Simulation summary

## PtNi4Ge (P-6m2)
GGA-PBEsol results
energy of formation: -0.13 eV/atom

## zinc-blende niobium nitride
revPBE results
remark: doubtful: it includes the strain energy of another functional's geometry
energy of formation: -0.62 eV/atom
experiment: NbN (phase not stated): formation enthalpy -235.1 kJ/mol (298 K)

## TiV (Cmmm)
SevenNet-l3i5 (machine-learned potential) results
energy of formation: 0.09 eV/atom

## Al12P6BiSb4As (Cm)
MACE-MPA-0 (machine-learned potential) results
energy of formation: -0.33 eV/atom

## CoNi3B2 (Fmm2)
GGA-PBE results
energy of formation: -0.25 eV/atom

## tantalum diselenide, freestanding sheet
GGA-PBEsol results
energy of formation: -0.81 eV/atom

## Na2Be2AsSb (P-6m2)
PBE+D3(BJ) results
energy of formation: -0.22 eV/atom

## Pb2SSe (P4/mmm)
SevenNet-0 (machine-learned potential) results
energy of formation: -0.55 eV/atom

## TiHf3O8 (Amm2)
r²SCAN results
remark: doubtful: it includes the strain energy of another functional's geometry
energy of formation: -3.59 eV/atom

## Mo4IrPt2Ag (Pmm2)
r²SCAN results
energy of formation: -0.10 eV/atom

## AlCu6Pt (R-3m)
WC results
remark: doubtful: it includes the strain energy of another functional's geometry
energy of formation: -0.11 eV/atom

## ScSb3Se4Te2 (R3m)
MACE-MPA-0+D3(BJ) (machine-learned potential) results
energy of formation: -0.59 eV/atom

## Sr2FeO3F (P4/nmm), spins ferromagnetic
GGA-PBEsol results
energy of formation: -2.60 eV/atom

## Pt2Cu2Al (I4/mmm)
SCAN results
remark: doubtful: it includes the strain energy of another functional's geometry
energy of formation: -0.65 eV/atom

## Mn4SmCa3O12 (Pm)
PBE+U results
energy of formation: -2.65 eV/atom

## hafnium ditelluride (P-3m1)
r2SCAN+rVV10 results
energy of formation: -0.98 eV/atom

## Mo2NbReS8 (P-6m2)
PBE+D3(BJ) results
energy of formation: -0.90 eV/atom

## silicon carbide (P3m1)
r2SCAN+D3(BJ) results
remark: doubtful: it includes the strain energy of another functional's geometry
energy of formation: 0.24 eV/atom
experiment: SiC (phase not stated): formation enthalpy -65.3 kJ/mol, or -0.338 eV/atom (298 K, marked uncertain)

## GeSnSbCl (Amm2)
PET-OMAD-S (machine-learned potential) results
energy of formation: -0.17 eV/atom

## Nb5Te4 (I4/m)
r²SCAN results
energy of formation: -0.45 eV/atom

## Ni2CoSi6 (Immm)
GGA-PBEsol results
energy of formation: -0.53 eV/atom

## barium stannate (Imma), Pnma symmetry before optimization
SevenNet-l3i5 (machine-learned potential) results
energy of formation: -2.18 eV/atom

## InYSi2O7 (C2)
MS2 results
remark: doubtful: it includes the strain energy of another functional's geometry
energy of formation: -2.74 eV/atom

## cubic perovskite barium ruthenate
r²SCAN results
energy of formation: -2.02 eV/atom

## cesium lead bromide (Amm2)
PET-MAD-S 1.6 (machine-learned potential) results
energy of formation: -1.62 eV/atom

## PdPtSi2 (P2_1)
GGA-PBEsol results
remark: doubtful: it relaxed to a cell whose proportions differ from the given one's by over 8%
energy of formation: -0.69 eV/atom

## Zn2Th (P6/mmm)
rev-vdW-DF2 results
remark: doubtful: it includes the strain energy of another functional's geometry
energy of formation: -0.29 eV/atom

## perovskite sodium antimonate (Pnma), Pnma symmetry before optimization
r²SCAN results
energy of formation: -1.81 eV/atom

## Ga3ScO6 (Cm)
GGA-PBE results
remark: doubtful: it includes the strain energy of another functional's geometry
energy of formation: -2.14 eV/atom

## TiSnTa2O8 (I-42m)
MACE-MPA-0+D3(BJ) (machine-learned potential) results
energy of formation: -2.66 eV/atom

## TiZrSn2O6 (P4/mmm)
SevenNet-l3i5 (machine-learned potential) results
energy of formation: -2.21 eV/atom

## SnCdSeTe (R3m)
r²SCAN results
remark: doubtful: it includes the strain energy of another functional's geometry
energy of formation: -0.41 eV/atom